Formula  System  Theory  Remark  NQCC C_Q for ¹⁷O [MHz]
amorphous InGaZnO4 of low density (5.53 g/cm³)  O atom (bonded to 1 Ga and 2 Zn; 2.63 Å from the defect) at interstitial H (charge -1; as H on metal; nearest metals In at 1.9 Å, In at 2.0 Å, Zn at 2.2 Å, Ga at 3.2 Å and Zn at 3.3 Å)  HSE06 on r2SCAN geometries  such values missed their lab check; a learned potential made the glass; usually not the lowest form at this charge  4.86